DFT results

HSE06 on r²SCAN geometries gives a Zn atom (bonded to 4 O; 2.80 Å from the defect) at an O vacancy holding two H (charge +2; as one H on metal and a hydroxyl; the missing O was bonded to 3 In and 1 Zn; nearest metals Zn at 1.7 Å, In at 2.2 Å, In at 2.3 Å, In at 2.5 Å and Zn at 3.0 Å) in glassy InGaZnO4 (remark: such values missed their lab check; a learned potential made the glass) a ⁶⁷Zn quadrupole coupling C_Q (eQV_zz/h) of 23.0 MHz.